Calculated properties

Task: estimate the DFT (r2SCAN) result for Pd/Si-terminated Fe2P-type Pd2Si(0001) under a thin melt-quenched Al2O3 layer (layer of 52 atoms per nm², mean of 2 samples, cut with its top layer 1.75 Å above the next (Pd/Si) layer, termination variant 1, 145 Å² surface cell) (remark: a learned potential made the layer).
Answer: avg. Pd-Al bond length, deposit–substrate 2.63 Å, avg. Pd-O bond length, deposit–substrate 2.31 Å, avg. Si-Al bond length, deposit–substrate 2.73 Å and avg. Si-O bond length, deposit–substrate 1.70 Å